MnSe (manganese selenide) [P6_3/mmc] / PW91 / largest single-site spin moment (m_max) 3.787 Bohr magnetons
Cs4V2S5 [Cm] / optB88-vdW / largest single-site spin moment (m_max) 1.701 Bohr magnetons
hexagonal Gd2O3 [P-3m1] / DFT (PBE) / largest single-site spin moment (m_max) 6.775 Bohr magnetons
Eu3La2Ir3Al2 intermetallic [I2_13] / PBE+U / largest single-site spin moment (m_max) 6.720 Bohr magnetons
LiCr2F7 (lithium chromium fluoride) [C2/c] / DFT (r2SCAN) / largest single-site spin moment (m_max) 2.880 Bohr magnetons
LiVC2O6 [R-3] / DFT (r2SCAN) / largest single-site spin moment (m_max) 1.880 Bohr magnetons
Ca2Ni7B3 [P6/mmm] / DFT (PBE) / largest single-site spin moment (m_max) 0.000 Bohr magnetons
CoCrCl6 (cobalt chromium chloride), 2D sheet, lattice fixed to that of TiCrCl6 / DFT (PBE) / largest single-site spin moment (m_max) 2.784 Bohr magnetons